DFT results

- first-order saddle point on the gas-phase protolysis pathway from Pt(CH3O)F5 + CH3OH to Pt(CH3O)2F4 + HF, step 2 of the 2-step triplet mechanism: ωB97X-D3(BJ) r_H–F (bond formed during the reaction) 0.97 angstrom, MBO of the H–F bond that forms in the reaction 0.83
- first-order saddle point on the gas-phase protolysis pathway from AlFI2 + HI to AlI3 + HF, on the S = 0 spin surface: ωB97X-D3(BJ) bond-forming H···F distance 1.29 angstrom, Mayer bond order of the forming H-F bond 0.28
- first-order saddle point on the gas-phase protolysis pathway from MoF5 + CH3OH to Mo(CH3O)F4 + HF, doublet PES: ωB97X-D3(BJ) bond-forming H···F distance 1.11 angstrom, Mayer bond order of the forming H-F bond 0.56